Simulation summary

indium bismuthide [No. 129], +0.8% biaxial strain in the (001) plane
functional: DFT-HSE06
remark: doubtful
N(E) within ~0.2 eV of E_F: 0.221 states/eV per atom